| Compound | Case | Theory | Remark | Result |
|---|---|---|---|---|
| Ga₂O₃ (amorphous) | O atom (bonded to 3 Ga; 2.88 Å from the defect) at interstitial H (charge -1; as H on metal; nearest metals Ga at 1.5 Å, Ga at 2.7 Å, Ga at 2.9 Å, Ga at 3.1 Å and Ga at 3.4 Å) | DFT-r2SCAN | such values missed their lab check; a learned potential made the glass; usually not the lowest form at this charge | quadrupole coupling C_Q of ¹⁷O 5.07 MHz; field-gradient asymmetry η 0.72 |
| oxygen vacancy in amorphous indium–gallium oxide (In:Ga atomic ratio 2:1) | sample #2 (180 atoms), Fermi level at the CBM, relative to ½O₂ | DD-PBE0 | a learned potential made the glass; not checked against measurements | formation energy at the most stable site (charge +2) 2.34 eV; formation energy at the most stable site (charge 0) 2.70 eV |
| one Pd atom on free-standing pristine monolayer 1H-WSe₂, at 4% biaxial tension | - | r2SCAN+rVV10 | this method missed its lab check | binding energy (at its deepest site, against the free atom, positive if bound) 2.54 eV; energy relative to the free atom (at the transition state for passing through) -0.33 eV; energy relative to bulk Pd (at its deepest site) 1.90 eV; energy relative to bulk Pd (at the transition state for passing through) 4.11 eV |
| Mo (single atom) / free-standing pristine 1L 1H-MoSe₂ | - | r2SCAN+rVV10 | not checked against measurements; assumes that the spin changes freely; a lower state that displaces an atom of the sheet isn't counted | barrier to pass through the sheet from its deepest site 1.29 eV |
| amorphous Al₂O₃ on an amorphous SiO₂ substrate | Al atom (bonded to 4 O at 1.74 to 1.82 Å; 2.5 Å from the defect's centre; 0.1 Å into the amorphous Al2O3 from the interface) at interstitial H (charge +1; 1.9 Å into the amorphous SiO2 from the interface) in a stack | HSE06 ΔSCF | atoms' shifts narrowly missed their lab check; one small model of the interface; the frozen core made Al's shifts 12% off in test molecules | core-level Al 2p binding-energy shift (relative to the same atom without the defect) 1.55 eV |
| gas-phase dissociative electron attachment e⁻ + Ta(NtBu)Cl → Ta(NtBu) + Cl⁻ | - | r2SCAN-D4//ωB97X-D3(BJ) | not checked against measurements | thermochemical threshold energy at 0 K 1.25 eV |
| Cu substituting for Ni at the Σ7 (321)[-111] symmetric tilt grain boundary in CsCl-type NiAl | solute swapped for a Ni atom 1.2 Å from the plane of the boundary, one per 0.92 nm² of boundary area | DFT-r2SCAN | not checked against measurements | segregation energy from a substitutional site in bulk NiAl (negative if bound) -0.10 eV |
| polar orthorhombic (Pca21) HfO₂ with Sr on 3.12% of the cation sites and compensating vacancies on 1.56% of the O sites | film orientation (111), biaxial strain 0%, one Hf₃₁SrO₆₃ SQS, switching path: uniform, polar ↔ spacer layer swap | DFT-r2SCAN | not checked against measurements; another path to the same state is lower | switching barrier 69.7 meV per formula unit |